InGaZnO4 (amorphous, quench rate = 270 K/ps), O atom (bonded to 1 In and 2 Ga; 2.72 Å from the defect) at interstitial H (charge -1; as H on metal; nearest metals Ga at 1.6 Å, Ga at 2.2 Å, In at 2.2 Å, Ga at 2.8 Å and Zn at 3.0 Å)
functional: LAK on r2SCAN geometries
remark: such values missed their lab check; a learned potential made the glass; usually not the lowest form at this charge
¹⁷O quadrupolar coupling constant C_Q: 4.86 MHz